DFT results

Si2CSn [Pmm2], at 2.5 GPa / PET-OMat-S (machine-learned potential) / volume: 17.4 Å³ per atom
O<sub>6</sub>Sr<sub>2</sub>TaZr [P4/mmm, #123] / MACE-MPA-0 (machine-learned potential) / lowest optical phonon at the zone centre (negative if imaginary): -118.0 cm⁻¹